First-principles data

formula	space group	functional	volume [Å^3/atom]
SnGe4Te5	Cm	DFT-PBE	30
Ge2 Ni1 Pd1	Pmn2_1, No. 31	PET-OMat-S (machine-learned potential)	15
NaCuZn2H6	Fm-3m	SCAN	9
magnesium metastannate	R32, No. 155	DFT-r2SCAN	11
Fe1 Mo1 Si2	P2_1, No. 4	DFT-PBEsol	13
Mo1 O12 Te1 W2	P1, No. 1	DFT-PBE	14
lithium tetraselenophosphate	I-42m, No. 121	DFT-r2SCAN	23
Au4 F3 N3	C2, No. 5	PET-MAD-S 1.6 (machine-learned potential)	15
AgCo3	Pm-3m	DFT-PBE	13
Ba2 Ca1 F6	P-3m1, No. 164	PET-MAD-S 1.6 (machine-learned potential)	18
C1 Cr2 N1 Nb2	P4mm, No. 99	PET-OMat-S (machine-learned potential)	12
Ag1 Ir1 Si2	Pmn2_1, No. 31	DFT-r2SCAN	15